Simulation summary

With r²SCAN, we obtain for the (1 1 0) face of tetragonal TaAs (I4_1md) a work function of 4.13 eV. Calculations on monoclinic YAl3N4 (Cm) with r2SCANh yield a magnetic moment of 0.00 μB per atom. Calculations on monoclinic Ti2Si2O7 (C2/m) with r2SCAN, with HSE06's ε∞ yield a static dielectric constant of 9.2. With r2SCAN+rVV10, we obtain for the (1 0 1) face of monoclinic MgCd2Te3 (Cc) a surface energy of 0.41 J/m². Calculations on tetragonal Ba2MgSi2O7 with r²SCAN yield a volume of 15.2 Å³ per atom. With the Boltzmann equation for a metal (on r2SCAN's electron-phonon coupling, with PBEsol's spin-orbit correction), we obtain for orthorhombic Hf2ZrAlN (Cmcm) a mean free path of electrons at 300 K in r2SCAN, with any correction for spin-orbit coupling of 5.5 nm, a phonon-limited resistivity at 300 K of 29.42 μΩ cm, a resistivity at 300 K of a square wire 8 nm wide in r2SCAN, with any correction for spin-orbit coupling of 18.9 μΩ cm, a Drude lifetime of the electrons at 300 K in r2SCAN, with any correction for spin-orbit coupling of 11.3 fs, a ratio of the highest to the lowest resistivity by direction in r2SCAN, with any correction for spin-orbit coupling of 9.01 and a phonon-limited resistivity at 300 K along the best direction in r2SCAN, with any correction for spin-orbit coupling of 13.93 μΩ cm. Calculations on tetragonal Ag2GaBTe4 (I-4) with strained cells' stresses (r2SCAN) yield a longitudinal modulus, as AMSET was given it of 80 GPa. With r²SCAN, we obtain for YSbSe3 (R3m) a density of 5.21 g/cm³, an energy above competing phases of 58 meV/atom and a cohesive energy of 4.03 eV/atom. Calculations on cubic Sc4GeTe3 (Pm-3m) with Meep, on r2SCAN+rVV10 yield a wire-grid extinction ratio at 193 nm of 25.5 dB and a wire-grid transmittance at 193 nm of 28 %. With Meep, on r2SCAN with the gap of HSE06, we obtain for monoclinic SrMo5O8 (P2_1/c) an efficiency of a flat lens's zone at 633 nm of 10 %. With HSE, we obtain for monoclinic Ca3Al2As4 (C2/c) a magnetic moment of 0.00 μB per atom. Calculations on monoclinic AgCuIn2Te2S2 (C2) with HSE yield a calculated band gap of 0.92 eV.